DFT results

Calculations on tetragonal Cu3AuCl4 [I4/mmm, no. 139] with GFN1-xTB (tight binding) yield a c33 of 113.8 GPa, a c44 of 11.31 GPa, a VRH Poisson's ratio of 0.410, a longitudinal sound velocity vl (polycrystalline) of 4.053 km/s, an aggregate shear-wave velocity VS of 1.584 km/s and a Debye temperature from elastic constants of 203.3 K.
Calculations on Rb3PBr6 [Fm-3m] (at 1 GPa) with PBE yield a calculated Eg (direct) of 2.524 eV.
With RPBE, we obtain for tetragonal HfGeZr2O8 [P-42m, no. 111] a calculated band gap Eg of 3.9 eV.
Calculations on Hf2NbO6 [P-3m1] with PBEsol yield a formation energy of -3.1 eV/atom.